- the gas-phase protolysis SiH2Cl2 + HN(CH3)2 → SiH2ClN(CH3)2 + HCl: CCSD(T)//ωB97X-D3(BJ) (remark: the same calculation in ωB97M-V missed its lab check on activation energies; the saddle lies below the separated products) Δ‡H at 298 K (singlet PES, referenced to separated reactants) 2.0 kJ mol⁻¹
- the gas-phase reaction SiMeCl3 + H2O → SiCl3(OH) + CH4: CCSD(T)//PBE0-D3(BJ) (remark: not checked against measurements; the barrier from the reactants' complex may be much higher) one-step activation enthalpy at 298 K relative to the separated reactants 195.1 kJ mol⁻¹
- the gas-phase reaction ZnHEt → ZnH2 + C2H4: r²SCAN-D4//PBE0-D3(BJ) (remark: not checked against measurements) H_TS − H_reactants at 298 K, single step 166.1 kJ mol⁻¹
- reaction of InCl3 with HCOOH to form In(HCOO)Cl2 and HCl in the gas phase: PBE0-D3(BJ)//ωB97X-D3(BJ) (remark: the same calculation in ωB97M-V missed its lab check on activation energies; the saddle lies below the separated products) Δ‡H at 298 K (singlet PES, referenced to separated reactants) -4.7 kJ mol⁻¹
- gas-phase reaction Ir(EtCp)(C2H4)2 + NH3 → Ir(NH2)(C2H4)2 + EtCpH: PBE0-D3(BJ) (remark: not checked against measurements; the saddle lies below the separated products; the barrier from the reactants' complex may be much higher) one-step activation enthalpy at 298 K relative to the separated reactants 156.7 kJ mol⁻¹, entropy of the transition state relative to the separated reactants at 298 K and 1 bar, single step -164 J/(mol K)
- gas-phase reaction Al(CH3CH(CH3)O)(CH3)2 + Si(NH2)4 → Al(NHSi(NH2)3)(CH3)2 + CH3CH(CH3)OH, second reactant: a molecular model of an amino group; surface modeled: silicon nitride: PBE0-D3(BJ)//ωB97X-D3(BJ) (remark: not checked against measurements; the saddle lies below the separated products) Δ‡H at 298 K (singlet PES, referenced to separated reactants) -42.8 kJ mol⁻¹
- gas-phase reaction MoCp(allyl)(CO)2 + H2 → MoCpH(CO)2 + propene: CCSD(T)//PBE0-D3(BJ) (remark: not checked against measurements; oxidative addition wasn't searched) one-step activation enthalpy at 298 K relative to the separated reactants 226.6 kJ mol⁻¹
- gas-phase silylation reaction Zn(C2H5)2 + SiH2Cl2 → Zn(SiHCl2)(C2H5) + C2H6: CCSD(T)//ωB97X-D3(BJ) (remark: not checked against measurements; its basis overbinds saddles with such heavy atoms, so the barrier is probably too low) Δ‡H at 298 K (singlet PES, referenced to separated reactants) 152.7 kJ mol⁻¹
- gas-phase reaction RhCp(cod) + NH3 → Rh(NH2)(cod) + CpH, cod: 1,5-cyclooctadiene: CCSD(T)//PBE0-D3(BJ) (remark: not checked against measurements; the saddle lies below the separated products; the barrier from the reactants' complex may be much higher) one-step activation enthalpy at 298 K relative to the separated reactants 160.4 kJ mol⁻¹
- the gas-phase reaction Ir(EtCp)(cod) → IrH(cod) + cyclo[C(CHCH3)CHCHCHCH], cod: 1,5-cyclooctadiene: ωB97M(2)//PBE0-D3(BJ) (remark: the same calculation in ωB97M-V missed its lab check on main-group barriers; the saddle lies below the separated products) transition-state enthalpy relative to reactants at 298 K, one step 328.9 kJ mol⁻¹
- gas-phase protolysis Rh(C2H4)2Cp + HI → Rh(C2H4)2I + CpH: PW6B95-D3(BJ)//ωB97X-D3(BJ) (remark: the same calculation in ωB97M-V missed its lab check on activation energies; the saddle lies below the separated products) Δ‡H at 298 K (singlet PES, referenced to separated reactants) 61.2 kJ mol⁻¹
- the gas-phase reaction Co(EtCp)2 + HF → Co(EtCp)F + EtCpH: r²SCAN-D4//PBE0-D3(BJ) (remark: not checked against measurements; the saddle lies below the separated products; a ground state's spin is unsure; the products need a change of spin; the barrier from the reactants' complex may be much higher) one-step activation enthalpy at 298 K relative to the separated reactants 64.3 kJ mol⁻¹